monoclinic HfO2 in P2_1/c, no. 14, substitutional Cr on the Hf site, charge +2, spin 1, about C1 symmetry, nucleus: O with 3 Hf at 2.15 to 2.20 Å and 1 O at 2.38 Å, 2.96 Å from the atom with the most spin by DFT-HSE06 (remark: a lower, rearranged state exists) -> a_iso(¹⁷O) -25.8 MHz, axial component of the ¹⁷O hyperfine tensor, (A∥ − A_iso)/2 -61.1 MHz, nuclear quadrupole coupling constant of ¹⁷O -12.7 MHz, EFG asymmetry parameter η 0.04, atomic spin population (Voronoi partitioning) 0.784 electrons, s-orbital spin population in the atom's PAW sphere 0.012 electrons
alpha-quartz SiO2 in P3_221, no. 154, substitutional P on the Si site, charge 0, spin 1/2, about C2 symmetry, nucleus: O with 2 Si at 1.61 to 1.62 Å, 4.09 Å from the atom with the most spin, mean of 2 alike by r2SCAN on HSE06 geometries (remark: this charge is never the stable one; in a test radical the isotropic part was over 25% off the all-electron value) -> a_iso(¹⁷O) -6.03 MHz, axial component of the ¹⁷O hyperfine tensor, (A∥ − A_iso)/2 -1.95 MHz